| formula | space group | system | functional | remark | result |
|---|---|---|---|---|---|
| RuIrSi2 | P4/mmm | Ni substituting for Ir, 1 in 8 | MACE-MPA-0 (machine-learned potential) | - | substitution energy 0.4 eV |
| (11-20)-oriented trigonal TiCrSb2 surface | P-3m1, #164 | 4.0 Å thick layer | PBE | - | work function 4.9 eV |
| (11-20)-oriented CuPt-ordered GaAlAs2 surface | - | 6.0 Å thick layer | revPBE+D3(BJ) | doubtful: it includes the strain energy of another functional's geometry | surface energy 1.1 J/m2 |
| (0001)-oriented hexagonal Rb3Bi surface | P6_3/mmc, #194 | 17.4 Å thick layer | r2SCAN | - | ionization energy 2.1 eV |
| orthorhombic Sr3CaHF7 | Amm2, #38 | - | HSE06@PBE | - | calculated widest gap near the Fermi level 6.256 eV; calculated gap between filled and empty levels 6.256 eV |
| monoclinic WMoSi4 | C2/m, #12 | neutral Si-on-W antisite, 36-atom cell, chemical potentials of the pure elements | PBE | doubtful: it includes the strain energy of another functional's geometry | formation energy 4.9 eV |
| WSSe | - | neutral S-site vacancy in a sheet, 36-atom simulation cell | r2SCAN | - | height between the outermost atoms 3.344 Å; mean outward shift of the defect site's first shell of neighbours -0.030 Å; largest shift of a host atom 0.097 Å |
| rhombohedral Sn3Se5S | R3, #146 | 2D form, 1 ML | PET-OMAD-S+D3(BJ) (machine-learned potential) | - | cleavage energy 0.6 J/m2 |
| hexagonal MoP (molybdenum phosphide) | P-6m2, #187 | (11-20) face, 6.4 Å thick layer | vdW-DF-C09 | - | work function 4.6 eV |
| monoclinic Ta3NbN4O4 | Cm, #8 | - | MACE-MPA-0+D3(BJ) (machine-learned potential) | - | volume 14 Å³/atom |
| 2H delafossite copper indium oxide | - | - | PBE0 | - | calculated widest gap near the Fermi level 2.504 eV; calculated gap between filled and empty levels 2.504 eV |
| tetragonal SnGe7 | I-42m, #121 | As substituting for Sn, 1 in every 4 substituted | PBE | - | lattice constant a 5.889 Å; lattice constant c 11.66 Å; mean distance from the doped site to its 4 nearest neighbours 2.580 Å; change in volume per atom -0.377 % |
| GeSiO4 | Cmmm | (010) surface, 6.1 Å film | r2SCAN+D3(BJ) | - | electron affinity 5.0 eV |
| LaYTe6 | Amm2 | - | LDA | - | density of states within about 0.2 eV of the Fermi level 0.250 states/eV per atom |
| orthorhombic PbAl2O4 (lead aluminate) | Ama2, #40 | Ga substituting for Al, 1 in every 12 substituted | SevenNet-0 (machine-learned potential) | - | substitution energy 2.9 eV |
| monoclinic SnC2Si9 | Cm, #8 | - | PET-OMAD-S (machine-learned potential) | - | shear modulus (Hill average) 24.32 GPa; Young's modulus (Hill average) 67.36 GPa; highest zone-centre vibration of the computed cell 937.0 cm⁻¹; Poisson's ratio (Hill average) 0.385; longitudinal speed of sound in a polycrystal 6.291 km/s; transverse speed of sound in a polycrystal 2.721 km/s |
| cubic CsRbSnI6 | F-43m, #216 | - | MACE-MPA-0 (machine-learned potential) | doubtful: the cell and its end members may not have kept one structure | energy of mixing from Cs2SnI6 and Rb2SnI6 in the Fm-3m structure 0.264 meV/atom |
| monoclinic HfNbZr4Ti2Si8 | Pm, #6 | - | LDA | doubtful: it includes the strain energy of another functional's geometry | energy of mixing from HfZr2TiSi4 and NbZr2TiSi4 in the Pm structure -4.593 meV/atom |
| orthorhombic BiVN2F2 | Cmmm, #65 | - | PBE | - | formation energy -0.8 eV/atom |
| rhombohedral VHfTaSe6 | R3, #146 | - | PBE+D3(BJ) | - | lattice constant a 6.101 Å; lattice constant c 18.07 Å; density 7.560 g/cm³; mean distance to the nearest neighbour 2.561 Å; mean spacing of the layers 6.024 Å |
| trigonal ScInAlN3 | P3m1, #156 | - | PBEsol | - | lattice constant a 3.119 Å; lattice constant c 7.601 Å; density 5.932 g/cm³; mean distance to the nearest neighbour 2.169 Å; shortest distance between two atoms 2.108 Å |
| rhombohedral RbSbF6 (rubidium hexafluoroantimonate) | R-3, #148 | - | r2SCAN+D3(BJ)-ATM | - | calculated smallest direct gap 6.318 eV |
| trigonal WMoSe3Te | P3m1, #156 | neutral Se-site vacancy (site 3 of 3), 24-atom simulation cell | PBE+D3(BJ) | - | calculated gap between filled and empty levels 0.182 eV |
| (001)-oriented monoclinic CoPtSi2 surface | P2_1, #4 | 4.7 Å thick layer | PBE | doubtful: it includes the strain energy of another functional's geometry | surface energy 0.8 J/m2 |